DFT results

Within r2SCAN with HSE06 band edges, La on Ba's site in Ba2Sn3O8 (C2/m) (in the growth that favours it most) (remark: further charges may be stable) is found to have a defect formation energy of the +1 charge state for EF at the valence band edge of -2.59 eV.
Within MS2, cubic Mg2Sn is found to have a bulk modulus B of 45 GPa. Measurements on it find a bulk modulus of 41.3 GPa (Voigt average from measured stiffnesses).
Mn3Ti3S8 (R-3m) was studied in HSE06, where its calculated Eg equals 0.77 eV.
HfSnS4 (P2/m) was studied in r2SCAN+rVV10 and r2SCAN, where its polaron effective mass mp* (holes) equals 1.9 m_0.
AcAlOsO6 (P312) was studied in r²SCAN, where its Vzz(Os) equals -24.2 ×10²¹ V/m², its (Vxx − Vyy)/Vzz at the Os site equals 0.20, its Os quadrupolar coupling constant CQ (absolute value) equals 504 MHz and its maximum osmium nuclear quadrupole resonance (NQR) frequency equals 253 MHz.
Within r²SCAN, HfCr2Pt9 (P4/mmm) is found to have a Vzz(Hf) of -1.94 ×10²¹ V/m², a Hf quadrupolar coupling constant CQ (absolute value) of 158 MHz and a maximum hafnium nuclear quadrupole resonance (NQR) frequency of 33.9 MHz.
VPd4Pt3 (Immm) was studied in r2SCAN+SOC, where its μ_orb of V (spins ∥ [−0.35 1 0]) equals 0.039 μB.
ZnTaO3 (P-1) was studied in r2SCAN+SOC, where its undoped electrical conductivity over relaxation time along the best-conducting direction at 900 K equals 5e-05 ×10¹⁸ per Ω m s, its second-largest principal value of intrinsic σ/τ at 900 K equals 2.7e-05 ×10¹⁸ per Ω m s and its smallest eigenvalue of the σ/τ tensor at zero doping and 900 K equals 8.6e-07 ×10¹⁸ per Ω m s.